r2SCAN+rVV10 predicts that AlCuSeS [I212121] has a shear modulus of 34 GPa and a Young's modulus of 90 GPa.
r2SCAN+U predicts that Fe3MnO5 [Cmcm] has a shear modulus of 64 GPa and a Young's modulus of 172 GPa.
r2SCAN gives Rh5W [Cmmm] a shear modulus of 161 GPa and a Young's modulus of 407 GPa.
r2SCAN+rVV10 gives chalcopyrite GaLiTe2 a shear modulus of 14 GPa and a Young's modulus of 37 GPa.
LDA gives Nb2C [Pnma] a shear modulus of 122 GPa and a Young's modulus of 315 GPa.
r2SCAN+U predicts that MnBa3O5 [I4/mcm] has a shear modulus of 36 GPa and a Young's modulus of 95 GPa.
r2SCAN gives TaYGe [P4/nmm] a shear modulus of 62 GPa and a Young's modulus of 158 GPa.
r2SCAN gives Al3Ac [P63/mmc] a shear modulus of 38 GPa and a Young's modulus of 95 GPa.
r2SCAN gives KTP-type AgTiO5P a shear modulus of 46 GPa and a Young's modulus of 116 GPa.
r2SCAN gives AgSbSe [Pnma] a shear modulus of 11 GPa and a Young's modulus of 30 GPa.
r2SCAN gives V3Ti4 [P21/m] a shear modulus of 41 GPa and a Young's modulus of 110 GPa.
r2SCAN predicts that Sc5Rh4Ge10 [P4/mbm] has a shear modulus of 50 GPa and a Young's modulus of 131 GPa.
r2SCAN+rVV10 predicts that apatite-type V3Ba5O12F has a shear modulus of 28 GPa and a Young's modulus of 75 GPa.
r2SCAN predicts that Rh3LuB2 [P6/mmm] has a shear modulus of 116 GPa and a Young's modulus of 297 GPa.
r2SCAN gives Mo2PrKO8 [C2/c] a shear modulus of 29 GPa and a Young's modulus of 77 GPa.
r2SCAN gives Hf6Fe5Ir [Cmmm] a shear modulus of 81 GPa and a Young's modulus of 210 GPa.